First-principles data

r2SCAN+U+rVV10 run on Tl2WCl6 (I4/mmm) finished: electric field gradient (EFG) Vzz at thallium nuclei = 3.13 ×10²¹ V/m², thallium electric field gradient (EFG) asymmetry parameter = 0.01, electric field gradient (EFG) Vzz at tungsten nuclei = -25.9 ×10²¹ V/m², tungsten electric field gradient (EFG) asymmetry parameter = 0.00
r2SCAN run on La₂Pd₄Zn₃ (Cmce) finished: electric field gradient (EFG) Vzz at lanthanum nuclei = -3.37 ×10²¹ V/m², lanthanum electric field gradient (EFG) asymmetry parameter = 0.89, La quadrupolar coupling constant CQ (absolute value) = 16.8 MHz, maximum lanthanum nuclear quadrupole resonance (NQR) frequency = 3.29 MHz